Calculated properties

At the r2SCAN level, the RhGa4(110) surface (#114) (10.5 Å slab) shows a calculated Eg of 0.00 eV. At the sX-LDA level, a sheet of SnPtO4 (#12) (1 ML) shows a CBM depth below vacuum of 5.54 eV. Experiment gives undoped Zn2SiO4 (willemite, R-3) a band gap of 5.4 eV. According to HSE06, an In-on-Zn substitution (site 2 of 3) in Zn2SiO4-V (#74) (1 out of 8) has a calculated widest band gap in the vicinity of the Fermi level of 3.384 eV and a calculated energy of the lowest unoccupied state relative to the highest occupied state of 0.000 eV. According to PBEsol, Mg4FePt5Pd4 (C2/m) (close pair) has a density of states N(E) averaged over approximately EF ± 0.4 eV of 0.581 states/eV per atom, a near-EF spin polarization of -21.35 %, a total spin magnetic moment of the cell of 7.058 μ_B, a highest spin magnetic moment among all atomic sites of 3.027 μ_B and an energy of the pair relative to the two isolated defects of 0.146 eV. At the r2SCAN level, the URh2Ge2(100) surface (#129) (6.2 Å slab) (remark: not the ground state; doubtful: the cell's symmetry or starting geometry may have kept it from a lower structure) shows a WF of 4.08 eV. According to PBEsol, neutral antisite In on the La sublattice in CaLa2InO (#123) (30 atoms per supercell) has a density of states N(E) averaged over approximately EF ± 0.4 eV of 0.605 states/eV per atom. At the PBEsol level, the Zr4IrGa(100) surface (#97) (9.9 Å slab) shows a γ_surf of 2.12 J/m². At the vdW-DF2 level, neutral antisite Ta on the In sublattice in Ta2NbIn2S6 (#5) (33-site supercell, all Δμ = 0 relative to the elemental phases) (remark: doubtful: it includes the strain energy of another functional's geometry) shows an E_f of 2.92 eV.